Simulation summary

Crystal	System	Theory	Remark	−E_form per atom of the adsorbed cluster, relative to isolated adatoms (positive = stable) [eV]	Energy cost of splitting off one atom as an isolated adatom [eV]	ΔE per atom relative to bulk metal [eV]	per-atom atomization energy of the supported cluster, to free atoms and the bare surface [eV]
a 3-atom Al cluster on bare TaC(100)	lowest form found, unreacted with the surface	r2SCAN+rVV10	this method missed its lab check	0.27	0.27	0.12	3.62